Crystal  Symmetry  System  Method  Remark  Result
B₂CoPt  I4̄m2, tetragonal  +1% biaxial strain parallel to (001)  CHGNet 0.3.0 (machine-learned potential)  -  average volume per atom 10 Å³/atom
Ga₄SSe₂Te  R3m, rhombohedral  -  PBE+D3(BJ)  -  hole effective mass mh* harmonically averaged over directions 0.280 m_e
2H-Se₂W  P6₃/mmc, hexagonal  uniaxial strain ε = +1% along [11̄00]  PBE+D3(BJ)  -  strain averaged over the two transverse directions -0.162 %
TaMoSTe3  P3m1  -  PW91  -  D(E) averaged from about 0.2 eV below to about 0.2 eV above EF 0.557 states/eV per atom
cubic BaCl₂  -  uniaxial strain ε = +0.75% along [001]  GW (G0W0@PBE)  -  theoretical minimum direct band gap 7.794 eV
GeOs  P2₁3, cubic  -  DFT-PBEsol  -  ρ 15.03 g/cm3; mean distance to the closest neighbouring atom 2.439 Å; lattice constant a 4.880 Å; average Ge-site bond length (4 nearest neighbors) 2.468 Å
TaSi2CGe2  P3m1  -4.5% biaxial strain in the (0001) plane  DFT-PBE  -  D(E) averaged from about 0.4 eV below to about 0.4 eV above EF 0.404 states/eV per atom; strain energy per atom 39.23 meV/atom; mean biaxial stress (tension positive) -7.202 GPa
CdMgS₂  R3̄m, rhombohedral  -  r2SCAN+D3(BJ)  -  heat of formation -1.2 eV/atom
GeHfO₈SiZr  Cm, monoclinic  -  DFT-PBE  -  average Zr-site bond length (6 nearest neighbors) 2.092 Å
AlNi₂W  Fm3̄m, cubic  external pressure of 12 GPa  DFT-PBEsol  -  lowest optical-branch frequency at the BZ center (negative for an imaginary mode) 177.1 cm^-1
HfGeSi  C2/c  -  PET-OMat-S (machine-learned potential)  without LO-TO splitting  ω_max(Γ) 320 cm^-1
TiW  Pm3̄m, cubic  uniaxial strain ε = +1.2% along [111]  DFT-PBE  -  average volume per atom 16 Å³/atom
Hf₃Ta₂  P3m1, trigonal  -  RPBE  -  D(E) averaged from about 0.2 eV below to about 0.2 eV above EF 1.313 states/eV per atom
S₂Sc₂Se  P3̄m1, trigonal  -  PET-OMat-S+D3(BJ) (machine-learned potential)  -  bulk elastic modulus 33 GPa
Cd3BeZnSeTe4  C222  -  DFT-r2SCAN  -  ρ 5.565 g/cm3; mean distance to the closest neighbouring atom 2.596 Å; lattice constant a 6.167 Å; cell parameter along the b axis 31.41 Å; unit-cell edge length c 6.169 Å; average Be-site bond length (4 nearest neighbors) 2.494 Å
Ga₃Ge₂  P4/mbm, tetragonal  -  WC  -  theoretical band gap 0.0 eV